a-Zr0.8Hf0.2O2/Si gate stack by dielectric-dependent PBE0 (remark: a learned potential made the glass; this method failed its lab check) => theoretical energy gap of the insulator 5.523 eV
YH2 (110)/HfSiO4 (101) stack by r²SCAN+rVV10 => shortest interatomic distance across the interface 1.94 angstrom, interfacial dipole -0.55 eV
Ti2N (110) (anti-rutile type) covered by Nb (110) by r²SCAN+rVV10 => ideal work of separation 3.70 J/m^2, effective work of adhesion min(W_sep, 2γ_metal) 3.70 J/m^2, wetting angle 60 degrees, interfacial distance 1.65 angstrom
TaN-terminated TaN (0001) (ε-TaN structure) covered by Sn (100) by r²SCAN+rVV10 => ideal work of separation 1.23 J/m^2, effective work of adhesion min(W_sep, 2γ_metal) 1.19 J/m^2, wetting angle 0 degrees, interfacial distance 2.32 angstrom
LaTe (100)/RuSi (100) interface by r²SCAN+rVV10 with HSE06 band edges (remark: this method failed a lab check: a barrier's change between two metals on one substrate) => Schottky barrier height for electrons 0.44 eV, Schottky barrier height for holes 0.26 eV
tetragonal GeO2 (100)/Mg2V2O7 (001) stack by r²SCAN+rVV10 => ideal work of separation 1.00 J/m^2, shortest interatomic distance across the interface 1.82 angstrom, interfacial dipole 1.34 eV
TaN/InAlAs2 (001) interface by r²SCAN with HSE06 band edges (remark: this method failed a lab check: a barrier's change between two contacts on one III–V crystal; this method failed a lab check: a barrier's change between two nitrides or other such compounds on Si or Ge) => Schottky barrier height for electrons 0.86 eV, Schottky barrier height for holes 0.50 eV
F-43m GaP(100) on F-43m CuCl(100), fit 2 by HSE06 (remark: not checked against measurements) => valence band step from CuCl to GaP -0.52 eV, conduction band step from CuCl to GaP -0.66 eV
I4/mcm Mo5Si3(101) on Pbcm TlF(100) by r²SCAN+rVV10 (remark: this method failed a lab check: work of separation) => ideal work of separation 0.92 J/m^2
amorphous Hf0.9Sr0.1O1.9 on 4H-SiC by dielectric-dependent PBE0 (remark: a learned potential made the glass) => theoretical energy gap of the insulator 6.130 eV
a-HfO2–NbSi3 interface by r2SCAN (remark: a learned potential made the glass) => workfunction of the detached gate metal 4.654 eV, work per unit area to separate the interface without relaxation 1.647 J/m^2
MoC (10-11)/BaMg2Sb2 (10-11) stack by r²SCAN+rVV10 => shortest interatomic distance across the interface 2.35 angstrom, interfacial dipole 1.01 eV